At the r2SCAN level, an In atom (bonded to 5 O at 2.06 to 2.51 Å) in non-crystalline InGaZnO4 (pristine structure from quench run 4) (remark: such values missed their lab check, which had only other elements; a learned potential made the glass) shows a quadrupole coupling C_Q of ¹¹⁵In of 292 MHz and a field-gradient asymmetry η of 0.30.